Simulation summary

transition-state theory on optB88-vdW//r²SCAN+rVV10 gives the reaction O-[C3H9Si]* + Hf(OtBu)4 → O-Hf(OtBu)3* + [C3H9Si]OtBu (Hf(OtBu)4 = tetrakis(tert-butoxo)hafnium) at a full inhibitor layer of (dimethylamino)trimethylsilane (bound by SiMe3(NMe2) + H* → SiC3H9* + C2H7N; 2.5 per nm²) on amorphous HfO2 with 6.7 OH per nm² (1.19 nm² cell, gas at 10 Pa) (remark: not checked against measurements; crowded by its periodic images; one patch of a glass that a learned potential made; with estimated vibrations) a log10 of the rate constant from the adsorbed state in s⁻¹ at 250 °C of -8.9.
transition-state theory on HSE06-D3(BJ)//r²SCAN+rVV10 predicts that the reaction O-H* + Hf(MeCp)2Me(OMe) → O-Hf(MeCp)2Me* + MeOH (Hf(MeCp)2Me(OMe) = methoxo(methyl)bis(methylcyclopentadienyl)hafnium) on dried amorphous SiO2 surface exposing strained Si sites (free OH density 1.4 nm⁻²) (1.45 nm² surface unit cell, gas-phase pressure of 10 Pa) (remark: r2SCAN+rVV10 missed its lab check on sticking probabilities; one patch of a glass that a learned potential made; the slab has a lower form; with estimated vibrations) has a log10 of the rate constant from the adsorbed state in s⁻¹ at 250 °C of -0.6.
transition-state theory on rev-vdW-DF2//r²SCAN+rVV10 predicts that the reaction [C6H5S]* + Ru(tmm)(CO)3 → [C6H5S]Ru(tmm)(CO)2* + CO (Ru(tmm)(CO)3 = tricarbonyl(trimethylenemethane)ruthenium) at a full inhibitor layer of benzenethiol (bound by PhSH → C6H5S* + ½ H2; 5.4 per nm²), less one molecule per cell, on clean Cu(111) surface (1.48 nm² surface unit cell, gas-phase pressure of 10 Pa) (remark: not checked against measurements; a lower path may exist; from a constrained structure, not a true saddle; with estimated vibrations) has a log10 of the rate constant from the adsorbed state in s⁻¹ at 250 °C of -32.8.
transition-state theory on rev-vdW-DF2//r²SCAN+rVV10 gives the reaction MoO2Cl2 → MoO2Cl* + Cl* at a full inhibitor layer of butanethiol (bound by BuSH → C4H9S* + ½ H2; 5.7 per nm²) on (2×2)-O/Ru(0001) with 1/4 ML of O at hcp sites (1.76 nm² surface unit cell, gas-phase pressure of 10 Pa) (remark: not checked against measurements; from a constrained structure, not a true saddle; the inhibitors move aside, over an unknown barrier; the top may be a constrained point on the way into the layer; with estimated vibrations) a log10 of the rate constant from the adsorbed state in s⁻¹ at 400 °C of -1.8.
transition-state theory on rev-vdW-DF2//r²SCAN+rVV10 gives the reaction [C6H6N]* + HfCp2Me2 → Me* + [C6H6N]Hf(C5H5)2Me* (HfCp2Me2 = bis(cyclopentadienyl)dimethylhafnium) at a full inhibitor layer of aniline (bound by aniline → C6H6N* + ½ H2; 2.7 per nm²) on clean W(110) surface (1.48 nm² surface unit cell, gas-phase pressure of 10 Pa) (remark: not checked against measurements; from a constrained structure, not a true saddle; its electronic state is in doubt; with estimated vibrations) a log10 of the rate constant from the adsorbed state in s⁻¹ at 250 °C of 10.6 and a log10(r_fwd / s⁻¹) per site at 250 °C, reverse reaction neglected of 2.8.